Computed values

With BEEF-vdW on rev-vdW-DF2 geometries, we obtain for an ordered monolayer of the silanetriol C6H8O3Si (O-H* + R-Si(OH)3 → O-Si(OH)2R* + H2O, R = phenyl) on 4H-SiC(0001) slab whose top Si atoms each carry one OH (Γ = 4.88 molecules nm⁻², 2/cell) (remark: not checked against measurements; on the hexagonally stacked one of this polytype's two terraces; the silanes aren't cross-linked) a per-molecule reaction energy ΔEr (from the uncoated surface and gaseous reactant, ΔEr < 0 favorable) of 1.11 eV.